| Formula | Space group | Method | Result | lab value |
|---|---|---|---|---|
| InBa3N | C2/m, #12 | r2SCAN+rVV10 | theoretical band gap 0.00 eV | - |
| Sc2CuKSe4 | Cmcm, #63 | r2SCAN+rVV10 | bulk modulus 57 GPa | - |
| Pb7Ga16CrTe16Se16 | C2 | HSEsol | theoretical band gap 2.02 eV | - |
| rhombohedral Sb2Se3 | R-3m | r2SCAN+rVV10 | density 5.87 g/cm³; energy above competing phases 17 meV/atom; cohesive energy 3.01 eV/atom | Sb2Se3 (Pnma): cohesive energy 2.82 eV per atom (heats of formation); Sb2Se3 (orthorhombic, Pnma): density 5.81 g/cm³ |
| HfCl4 | P2/c, #13 | r2SCAN+rVV10 | theoretical band gap 4.31 eV | - |
| ZnCa2O3 | C2/c, #15 | DFT (r2SCAN) | density 4.02 g/cm³; energy above competing phases 98 meV/atom; cohesive energy 4.95 eV/atom | - |
| PdCa2Si | P2_1/m, #11 | DFT (r2SCAN) | formation energy -0.67 eV per atom | - |
| Ga2ZnZr | P4/mmm, #123 | DFT (r2SCAN) | density 7.43 g/cm³; energy above competing phases -12 meV/atom; cohesive energy 3.73 eV/atom; states at Fermi level 0.22 per eV per atom | - |